{"compound": "second transition state in the aqueous cleavage of the Si-C bond of SiF3-CH3 (a cluster model of a low-k organosilicate) by HF2⁻", "system": "1 further explicit water, etchant at 1 mol/L, associative path; at this point: Si-F forms, Si-C breaks and 2 H transfers", "method": "B3LYP-D4/C-PCM", "distance between the central Si and the leaving C [Å]": 2.153, "unsigned wavenumber of the imaginary mode [cm⁻¹]": 1153, "forming Si–F bond distance [Å]": 1.738, "entering group–reaction centre–leaving group angle [deg]": 93}
{"compound": "gaseous Si(CH2SiMe3)(OMe)3", "method": "PBE0-D3(BJ)", "central-atom-to-ligand Si-C distance [Å]": 1.842, "closest Si-O separation between the central atom and its ligands [Å]": 1.632, "longest center-to-ligand Si-O distance [Å]": 1.643, "IAO partial charge of the central Si atom [e]": 1.68, "atoms-in-molecules (AIM) charge of the central Si atom [e]": 3.17}
{"compound": "gaseous Si(vinyl)", "system": "name: vinylsilicon", "method": "ωB97X-D3(BJ)", "Si–C distance (center to ligand) [Å]": 1.828}
{"compound": "gaseous SiMe2Et⁺", "system": "singlet, cation of: ethyldimethylsilicon", "method": "ωB97X-D3(BJ)", "Si–C distance (center to ligand) [Å]": 1.826, "C–Si–C valence angle [deg]": 120}
{"compound": "transition state for formation of CH3SiH(CH3)SiH3 and CH4 from SiH(CH3)3 and SiH4 by homogeneous vapor-phase silylation", "system": "singlet PES", "method": "ωB97X-D3(BJ)", "length of the breaking Si–C bond [Å]": 2.19, "Mayer bond order (MBO) of the Si–C bond being broken": 0.54, "length of the breaking H–Si bond [Å]": 2.04, "Mayer bond order (MBO) of the H–Si bond being broken": 0.31, "Si–Si distance of the bond being formed [Å]": 2.78, "forming-bond Si-Si bond order (Mayer)": 0.41}
{"compound": "the transition state of the gas-phase protolysis SiCl(CH3)3 + HCl → SiCl2(CH3)2 + CH4", "system": "singlet path", "method": "ωB97X-D3(BJ)", "length of the breaking Si–C bond [Å]": 2.14, "Mayer bond order (MBO) of the Si–C bond being broken": 0.61, "length of the breaking H–Cl bond [Å]": 1.77, "Mayer bond order (MBO) of the H–Cl bond being broken": 0.31, "forming Si–Cl bond length [Å]": 2.63, "Mayer bond order (MBO) of the Si–Cl bond being formed": 0.44}
{"compound": "intermediate in the aqueous cleavage of the Si-C bond of Si(OH)3-CH2NH2 (a cluster model of a low-k film, as made or after a plasma) by acid hydrolysis with H3O⁺", "system": "3 further explicit waters, etchant at 1 mol/L, associative path; at this point: adduct", "method": "B3LYP-D4/C-PCM", "distance between the central Si and the leaving C [Å]": 1.896}
{"compound": "intermediate in the aqueous cleavage of the Si-C bond of Si(OH)3-CH3 (a cluster model of a low-k organosilicate) by F⁻ with NH4⁺", "system": "3 further explicit waters, etchant at 1 mol/L, its parts already together, associative path; at this point: adduct", "method": "B3LYP-D4/C-PCM", "distance between the central Si and the leaving C [Å]": 1.876, "new Si–F bond length [Å]": 1.856, "∠(new ligand–central atom–leaving group) [deg]": 89}
{"compound": "the first transition state in the aqueous cleavage of the Si-C bond of Si(OH)3-CH2Cl (a cluster model of a low-k film, as made or after a plasma) by OH⁻", "system": "3 further explicit waters, etchant at 1 mol/L, associative path; at this point: Si-O forms and H transfer", "method": "B3LYP-D4/C-PCM", "distance between the central Si and the leaving C [Å]": 1.893, "unsigned wavenumber of the imaginary mode [cm⁻¹]": 143, "forming Si–O bond distance [Å]": 2.445, "entering group–reaction centre–leaving group angle [deg]": 77}
{"compound": "the gas-phase ligand exchange SiH2Cl2 + Al(CH3)3 → SiH2ClCH3 + Al(CH3)2Cl", "method": "ωB97X-D3(BJ)", "Si-C distance (new bond, first product) [Å]": 1.86, "first-product Mayer bond order for the newly created Si–C bond": 1.13, "partial atomic charge (Hirshfeld) on Si in product 1 [e]": 0.35, "length of the newly formed Al–Cl bond in the second product [Å]": 2.11, "MBO(Al–Cl) for the new bond in the second product": 1.14, "Hirshfeld charge of the aluminum atom in the second product [e]": 0.58}
{"compound": "the product complex of the gas-phase silylation Rh(CH2CHCH2)3 + Si2H6 → Rh(CH2CHCH2)2(SiH3) + SiH3CH2CHCH2", "system": "singlet", "method": "ωB97X-D3(BJ)", "separation of the silicon and carbon atoms between which the reaction forms a bond [Å]": 1.88, "Mayer bond order of the Si–C bond formed in the reaction": 1.04}
{"compound": "gaseous Si(CH2Ph)(OMe)3", "system": "name: (benzyl)trimethoxysilane", "method": "ωB97X-D3(BJ)", "Si–C distance (center to ligand) [Å]": 1.863, "minimum Si–O distance between central atom and ligand [Å]": 1.635, "longest centre–ligand distance r_max(Si–O) [Å]": 1.645, "narrowest C–Si–O angle [deg]": 107, "largest C–Si–O bond angle [deg]": 113, "smallest O–Si–O bond angle [deg]": 106}
{"compound": "gaseous Si(nBu)Cl2⁺", "system": "singlet, cation of: butyldichlorosilicon", "method": "ωB97X-D3(BJ)", "Si–C distance (center to ligand) [Å]": 1.827, "Si–Cl distance (center to ligand) [Å]": 1.973, "angle C-Si-Cl [deg]": 121, "Cl–Si–Cl valence angle [deg]": 115}
{"compound": "gaseous SiMe(OMe)⁻", "system": "doublet, anion of: methoxo(methyl)silicon", "method": "ωB97X-D3(BJ)", "remark": "more diffuse functions might bind the anion more; the ion is at best metastable", "Si–C distance (center to ligand) [Å]": 1.943, "Si–O interatomic distance [Å]": 1.749, "angle C-Si-O [deg]": 94}
{"compound": "the transition state of the gas-phase ligand exchange Ti(CH3)Cl3 + Si2H6 → TiHCl3 + CH3SiH2SiH3", "system": "singlet path", "method": "ωB97X-D3(BJ)", "forming Si–C bond length [Å]": 2.25, "Mayer bond order (MBO) of the Si–C bond being formed": 0.48}
{"compound": "transition state in the aqueous cleavage of the Si-C bond of Si(OH)3-CH2CH2SiH3 (a cluster model of SiC or SiCO) by HF2⁻", "system": "3 further explicit waters, etchant at 1 mol/L, direct path with no adduct; at this point: Si-F forms, Si-C breaks and H transfer", "method": "B3LYP-D4/C-PCM", "distance between the central Si and the leaving C [Å]": 2.098, "unsigned wavenumber of the imaginary mode [cm⁻¹]": 1098, "forming Si–F bond distance [Å]": 1.727, "entering group–reaction centre–leaving group angle [deg]": 84}
{"compound": "homogeneous gas-phase protolytic reaction between Si(CH3)4 and HCl producing SiCl(CH3)3 and CH4", "method": "ωB97X-D3(BJ)", "distance between the Si and C atoms of the reacting bond in the first reactant [Å]": 1.88, "first-reactant Mayer bond order for the Si–C bond that undergoes reaction": 1.12, "Hirshfeld atomic charge on silicon in reactant 1 [e]": 0.39, "length of the reacting H–Cl bond in the second reactant [Å]": 1.28, "H–Cl Mayer bond order in the second reactant (reacting bond)": 0.99}
{"compound": "the transition state of the gas-phase ligand exchange Rh(CH2CHCH2)3 + SiH2I2 → Rh(CH2CHCH2)2I + SiH2ICH2CHCH2", "system": "singlet path", "method": "ωB97X-D3(BJ)", "forming Si–C bond length [Å]": 1.90, "Mayer bond order (MBO) of the Si–C bond being formed": 1.00}
{"compound": "transition state of the gas-phase reaction Hf(CH3O)(MeCp)2(CH3) + SiH(NH2)3 → HfH(CH3O)(MeCp)2 + Si(CH3)(NH2)3", "system": "singlet path; second reactant: a molecular model of a hydride on nitride; surface modeled: silicon nitride", "method": "ωB97X-D3(BJ)", "forming Si–C bond length [Å]": 1.99, "Mayer bond order (MBO) of the Si–C bond being formed": 0.88}
{"compound": "gaseous SiMeI", "system": "name: iodo(methyl)silicon", "method": "ωB97X-D3(BJ)", "Si–C interatomic distance [Å]": 1.888, "Si–I interatomic distance [Å]": 2.459, "angle C-Si-I [deg]": 98}
{"compound": "aqueous SiF-CH2 at a corner of the cage Si4(CH2)6, whose other corners bear H", "system": "starting structure, before any attack on the bond at the dash", "method": "B3LYP-D4/C-PCM", "distance between the central Si and the leaving C [Å]": 1.858}
{"compound": "gaseous SiMe2(OSiH3)⁺", "system": "singlet, cation of: dimethyl(siloxo)silicon", "method": "ωB97X-D3(BJ)", "Si–C distance (center to ligand) [Å]": 1.820, "Si–O distance (center to ligand) [Å]": 1.564, "C-Si-C angle (at the central atom) [degrees]": 123, "smallest C-Si-O angle (at the central atom) [degrees]": 117, "largest C-Si-O angle (at the central atom) [degrees]": 120}
{"compound": "an intermediate of the gas-phase reaction Ru(C2H5)Cp(CO)2 + cyclo[CH2SiH2CH2SiH2] → Ru(CH2SiH2CH2SiH2CH2CH3)Cp(CO)2", "system": "singlet, whose only reacting bonds are the old Ru-C and the new Ru-C; second reactant: a molecular model of a carbosilane ring of two Si; surface modeled: a low-k organosilicate", "method": "ωB97X-D3(BJ)", "separation of the silicon and carbon atoms between which the reaction forms a bond [Å]": 2.47, "Mayer bond order of the Si–C bond formed in the reaction": 0.31}
{"compound": "intermediate in the aqueous cleavage of the Si-C bond of SiF3-CH3 (a cluster model of a low-k organosilicate) by HF", "system": "3 further explicit waters, etchant at 1 mol/L, associative path; at this point: adduct", "method": "B3LYP-D4/C-PCM", "distance between the central Si and the leaving C [Å]": 1.856}